HSE06 gives Fe₂PtB₂ [P4/mbm, No. 127] (on the lattice of Fe2NiB2) a near-Fermi-level density of states (DOS, window half-width ≈ 0.2 eV) of 0.271 states/eV per atom, a spin polarization around the Fermi energy of -13.88 % and a highest spin moment of any atom of 2.537 μB.
PBEsol predicts that TiZnMg2 [P4/mmm] has a near-Fermi-level density of states (DOS, window half-width ≈ 0.2 eV) of 0.856 states/eV per atom and a mean Fermi speed of 3.177 10⁵ m/s.
PBEsol gives delta′-NbN (+3% uniaxial strain along [11-20]) a near-Fermi-level density of states (DOS, window half-width ≈ 0.2 eV) of 0.220 states/eV per atom, a mean Fermi speed of 4.744 10⁵ m/s, a strain energy of 14.43 meV/atom and a uniaxial tensile stress (negative in compression) of 14.47 GPa.
PBEsol gives LaCeNi₂Bi₂ [P4̄m2, No. 115] (remark: doubtful) a near-Fermi-level density of states (DOS, window half-width ≈ 0.2 eV) of 1.377 states/eV per atom.
HSE12s+SOC predicts that Al₃Sb₂Se [Immm, No. 71] has a near-Fermi-level density of states (DOS, window half-width ≈ 0.2 eV) of 0.207 states/eV per atom.
BEEF-vdW predicts that Nb₄ZnSnC₂ [P6̄m2, No. 187] has a near-Fermi-level density of states (DOS, window half-width ≈ 0.2 eV) of 0.519 states/eV per atom.
MS-PBEl predicts that HfNb2MoC4 [C2/m] (+1.5% uniaxial strain along [001]) has a near-Fermi-level density of states (DOS, window half-width ≈ 0.2 eV) of 0.398 states/eV per atom, a strain energy of 2.844 meV/atom and a uniaxial tensile stress (negative in compression) of 5.422 GPa.
rev-vdW-DF2 predicts that VPtSe₄ [C2/m, No. 12] (on the lattice of MnPtSe4) has a near-Fermi-level density of states (DOS, window half-width ≈ 0.2 eV) of 0.455 states/eV per atom, a spin polarization around the Fermi energy of 64.96 % and a highest spin moment of any atom of 1.318 μB.
LDA gives W₂Ru₇Co [P3m1, No. 156] a near-Fermi-level density of states (DOS, window half-width ≈ 0.2 eV) of 0.929 states/eV per atom, a spin polarization around the Fermi energy of -1.58 % and a highest spin moment of any atom of 0.364 μB.
r2SCAN gives MoCo2Ni [I-4m2] a near-Fermi-level density of states (DOS, window half-width ≈ 0.2 eV) of 0.678 states/eV per atom, a mean Fermi speed of 2.938 10⁵ m/s, a spin polarization around the Fermi energy of 19.30 % and a highest spin moment of any atom of 1.532 μB.
r2SCAN predicts that Nb₅Mo₃ [P4/mmm, No. 123] (at 5 GPa) (remark: doubtful: the k-mesh, or the interpolation on it, may be too coarse) has a near-Fermi-level density of states (DOS, window half-width ≈ 0.2 eV) of 0.770 states/eV per atom.
SCAN predicts that Ta2WAl [P4/mmm] has a near-Fermi-level density of states (DOS, window half-width ≈ 0.2 eV) of 0.516 states/eV per atom and a mean Fermi speed of 3.941 10⁵ m/s.
PBEsol gives V₃Mn₄Si [R3̄m, No. 166] (+2% uniaxial strain along [1-100]) a near-Fermi-level density of states (DOS, window half-width ≈ 0.2 eV) of 0.588 states/eV per atom, a spin polarization around the Fermi energy of -44.57 %, a highest spin moment of any atom of 0.526 μB, a strain energy of 4.203 meV/atom and a uniaxial tensile stress (negative in compression) of 6.133 GPa.
OFR2 predicts that LiMoPO [Pmma] (+2.4% biaxial strain in the (100) plane) has a near-Fermi-level density of states (DOS, window half-width ≈ 0.2 eV) of 0.653 states/eV per atom, a strain energy of 8.681 meV/atom and a mean biaxial stress (tension positive) of 3.852 GPa.
LDA gives FeB-type TiSi [Pnma] (+1.5% shear strain between [010] and [001]) a near-Fermi-level density of states (DOS, window half-width ≈ 0.2 eV) of 0.319 states/eV per atom.
PBEsol gives Sc₂SbTe [Pmmn, No. 59] a near-Fermi-level density of states (DOS, window half-width ≈ 0.2 eV) of 0.496 states/eV per atom, a Hill-averaged shear modulus G_H of 40.82 GPa, a Young's modulus (Voigt–Reuss–Hill average) of 102.5 GPa, a Poisson's ratio ν_H in the Hill approximation of 0.256, a longitudinal acoustic velocity (polycrystalline average) of 4.694 km s⁻¹ and a transverse sound velocity v_t of the polycrystalline aggregate of 2.688 km s⁻¹.
r2SCAN predicts that VSn₂ [I4/mcm, No. 140] has a near-Fermi-level density of states (DOS, window half-width ≈ 0.2 eV) of 0.665 states/eV per atom and a total energy with respect to the P6422 structure of -163.1 meV/atom.
r2SCAN+rVV10 gives Sn₂ZrS₄Te₂ [P3̄m1, No. 164] (at 4 GPa) a near-Fermi-level density of states (DOS, window half-width ≈ 0.2 eV) of 0.252 states/eV per atom.
PBEsol predicts that ZrPb [I4₁/amd, No. 141] has a near-Fermi-level density of states (DOS, window half-width ≈ 0.2 eV) of 0.699 states/eV per atom and a mean Fermi speed of 3.746 10⁵ m/s.
PBEsol gives K₂ZrTaN₆ [Fm3̄m, No. 225] a near-Fermi-level density of states (DOS, window half-width ≈ 0.2 eV) of 1.183 states/eV per atom, a stiffness matrix element C11 of 301.5 GPa, a stiffness matrix element C12 of 40.09 GPa and a stiffness matrix element C44 of -4.41 GPa.
PBEsol gives Ta₆AlGa [Amm2, No. 38] a near-Fermi-level density of states (DOS, window half-width ≈ 0.2 eV) of 0.501 states/eV per atom.
PBEsol gives Heusler Ni₂CuSn (-2% biaxial strain in the (111) plane) a near-Fermi-level density of states (DOS, window half-width ≈ 0.2 eV) of 0.521 states/eV per atom, a mean Fermi speed of 6.325 10⁵ m/s, a strain energy of 10.89 meV/atom and a mean biaxial stress (tension positive) of -6.969 GPa.
HLE17 predicts that NbTi₂O₆ [P312, No. 149] (remark: doubtful: the cells may be in different spin or electronic states, so their differences needn't come from the stated change) has a near-Fermi-level density of states (DOS, window half-width ≈ 0.2 eV) of 0.757 states/eV per atom.
MS1 gives rock-salt InAs a near-Fermi-level density of states (DOS, window half-width ≈ 0.2 eV) of 0.555 states/eV per atom and a mean Fermi speed of 8.644 10⁵ m/s.
sX-LDA predicts that YSiGe [P63/mmc] (remark: doubtful) has a near-Fermi-level density of states (DOS, window half-width ≈ 0.2 eV) of 0.512 states/eV per atom.
HISS predicts that YIr₂GeP [I4mm, No. 107] has a near-Fermi-level density of states (DOS, window half-width ≈ 0.2 eV) of 0.244 states/eV per atom.
PBEsol gives TaTi₂O₆ [P312, No. 149] a near-Fermi-level density of states (DOS, window half-width ≈ 0.2 eV) of 0.630 states/eV per atom, a spin polarization around the Fermi energy of 40.26 % and a highest spin moment of any atom of 0.295 μB.
optB88-vdW predicts that TiNb₂Ir₄Al [R3̄m, No. 166] has a near-Fermi-level density of states (DOS, window half-width ≈ 0.2 eV) of 0.741 states/eV per atom.
MS-B86bl gives Rh₄Zn₃As [I4/mmm, No. 139] a near-Fermi-level density of states (DOS, window half-width ≈ 0.2 eV) of 0.260 states/eV per atom.
r2SCAN predicts that TiTaCo₂Al₄ [Pmm2, No. 25] (-0.75% biaxial strain in the (010) plane) has a near-Fermi-level density of states (DOS, window half-width ≈ 0.2 eV) of 0.328 states/eV per atom, a strain energy of 1.703 meV/atom and a mean biaxial stress (tension positive) of -2.505 GPa.
r2SCAN+rVV10 gives ZrFeGa [P-62m] a near-Fermi-level density of states (DOS, window half-width ≈ 0.2 eV) of 0.824 states/eV per atom.
PBEsol gives CaAuSb [P6₃mc, No. 186] (+2.4% biaxial strain in the (10-10) plane, other dimensions held) (remark: doubtful: the average over energy may be far from the value at the Fermi level itself, and can even change the other way) a near-Fermi-level density of states (DOS, window half-width ≈ 0.2 eV) of 0.057 states/eV per atom.